DFT results

## monoclinic HfO2, interstitial Ta atom, total magnetic moment 0 μB for q = +3 and 1 μB for q = +2
r2SCAN + one-dimensional multiphonon theory with HSE06 coupling results
remark: the spin is unsure; a lower electronic state was found; from an extrapolated curve; other routes probably dominate; such values missed their lab check badly, and real capture can be far faster
electron capture cross section by direct multiphonon emission at room temperature for the defect in charge state +3: 2.5e-16 cm²